LiBaSb [No. 194] by r2SCAN+rVV10 → formation energy -1.15 eV per atom
KLi2AgP2O7 [No. 15] by r2SCAN+rVV10 → formation energy -2.27 eV per atom
YGeTe3 [No. 14] by DFT (r2SCAN) → formation energy -0.82 eV per atom
TiSiS [P4/nmm] by DFT (r2SCAN) → formation energy -1.07 eV per atom
Au2Ti4N3 [No. 164] by DFT-PBEsol → formation energy -1.42 eV per atom
Mg2Sn2P2Te [No. 166] by r2SCAN+rVV10 → formation energy -0.39 eV per atom
Y2CoOs3Si4 [No. 21] by DFT (r2SCAN) → formation energy -0.78 eV per atom
ordered Rb0.5Na0.5SnOF3 [No. 62] by hybrid DFT (HSE06) → formation energy -2.46 eV per atom
ZnSCl2 [No. 5] by DFT (r2SCAN) → formation energy -1.02 eV per atom
Rb2Mg2W3O12 [P213] by DFT (r2SCAN) → formation energy -2.54 eV per atom
Mo16Ru19Ir18Zn27 [Amm2] by DFT (r2SCAN) → formation energy -0.20 eV per atom
Ni2Pt2Zn3Ge [No. 123] by DFT (r2SCAN) → formation energy -0.39 eV per atom
La2C3 [I-43d] by DFT (r2SCAN) → formation energy -0.30 eV per atom
Gd2V2O2Se3 [No. 156] by DFT (r2SCAN) → formation energy -2.32 eV per atom
YMnGe [No. 189] by DFT (r2SCAN) → formation energy -0.69 eV per atom
CuZnGeO4 [P4122] by r2SCANh → formation energy -1.50 eV per atom
B15PN16 [C2/m] by HSE06+D3 → formation energy -1.25 eV per atom
Ti(CO3)2 [No. 147] by HSEsol → formation energy -1.98 eV per atom
Na3Ru4O12 [No. 1] by DFT (r2SCAN) → formation energy -1.28 eV per atom
NaBiTi2O6 [No. 26] by DFT (r2SCAN) → formation energy -2.65 eV per atom
MgAl26As26Te [No. 216] by r2SCANh → formation energy -0.65 eV per atom
Ba2PI [No. 166] by r2SCAN+rVV10 → formation energy -1.71 eV per atom
Gd12Al16Si3O48 [No. 146] by DFT (r2SCAN) → formation energy -3.46 eV per atom
Ba6V3SbO16 [No. 160] by DFT (r2SCAN) → formation energy -2.94 eV per atom